{"formula": "NH₂/NH-terminated amorphous Si₃N₄ (4.3 NH₂/nm², 4.3 NH/nm²)", "case": "TiCl4 adsorbed on a full inhibitor layer of acetylacetone (enol) (bound by Hacac + NH2* → C5H7O2* + NH3; 3.4 per nm²), 1.16 nm² cell", "xc": "transition-state theory on optB88-vdW//r2SCAN+rVV10", "remark": "not checked against measurements; one patch of a glass that a learned potential made; the slab has a lower form; with estimated vibrations", "Arrhenius activation energy of molecular desorption at 250 °C [eV]": 0.98, "log10[k_des,mol (s⁻¹)] at 150 °C": 5.4, "log10[k_des,mol (s⁻¹)] at 250 °C": 7.6, "log10[k_des,mol (s⁻¹)] at 350 °C": 9.1}
{"formula": "excess Zn atom dissolved in fluorosilicate glass (SiOF) at 7% F", "case": "charge +2, Fermi level at mid-gap, mean over cells' lowest sites", "xc": "DD-PBE0 on r2SCAN geometries", "remark": "not checked against measurements; the glass is a bond-switching model", "dissolution energy with respect to a free Zn atom [eV]": 0.25}
{"formula": "amorphous oxide with a metal composition of In:Ga:Zn = 1:4:1", "case": "In atom (neighbours O at 2.03, 2.09, 2.10, 2.19 and 2.28 Å; nearest metal Zn at 3.12 Å; 4.41 Å from the defect) at an O vacancy holding two H (charge +1; as H2; the missing O was bonded to 3 Ga; nearest metals Ga at 1.9 Å, Ga at 2.4 Å, Ga at 2.8 Å, Ga at 3.0 Å and Ga at 3.2 Å)", "xc": "HSE06 on r2SCAN geometries", "remark": "not checked against measurements; a learned potential made the glass; this method's Ga and In couplings were 30 to 70% too small in two measured radicals; the isotropic part lacks core polarization; this form is never the stable one in HSE06", "isotropic ¹¹⁵In HFCC [MHz]": 85.0, "¹¹⁵In A-tensor principal value (smallest by absolute value) [MHz]": 82.0, "principal value of A(¹¹⁵In) with the second-largest magnitude [MHz]": 83.0, "largest-magnitude principal value of the ¹¹⁵In hyperfine tensor [MHz]": 91.0}
{"formula": "gaseous ZrH4", "case": "name: zirconium tetrahydride", "xc": "B2GP-PLYP-D3(BJ)//ωB97X-D3(BJ)", "remark": "not checked against measurements", "vertical ionization potential [eV]": 10.98, "adiabatic ionization energy (rearranged cation) [eV]": 8.27, "E(neutral) − E(anion) with both at the neutral equilibrium geometry [eV]": 0.57, "electron affinity (adiabatic) [eV]": 0.87, "first VDE of the corresponding monoanion [eV]": 1.07}
{"formula": "the gas-phase dissociative ionization e⁻ + AlH3(PMe3) → AlH2(PMe3) + H⁺ + 2 e⁻", "xc": "r2SCAN-D4//ωB97X-D3(BJ)", "remark": "not checked against measurements", "E_th (thermochemical, 0 K) [eV]": 17.01}
{"formula": "layered h-Al₀.₇₅Sc₀.₂₅N (constrained flat) with 6.25 cat.% Zn and charge-compensating nitrogen vacancies (2.08% of N sites)", "case": "stress-free, one quasi-random Al33Sc12Zn3N47 cell", "xc": "r2SCAN+rVV10", "CN_eff(N)": 4.6, "mean bond distance of N to its bonded neighbours [Å]": 1.998}
{"formula": "the gas-phase ion-pair formation e⁻ + Nb(NtBu)F3 → Nb(NtBu)F2⁺ + F⁻ + e⁻", "xc": "ωB97M-V//ωB97X-D3(BJ)", "remark": "not checked against measurements", "E_th (thermochemical, 0 K) [eV]": 10.48}
{"formula": "NiSi", "sg": "Pnma", "case": "free-standing (100) nanofilm (thickness 0.77 nm), 12 atomic layers, both faces Si-terminated and cut 0.87 Å above the next Ni layer, with 5.4 N atoms/nm² adsorbed in an ordered layer on the top face", "xc": "RPBE on rescaled r2SCAN geometries", "remark": "partly reconstructed from the ideal cut", "Fermi-level DOS normalized per conductor atom [states/(eV atom)]": 0.376}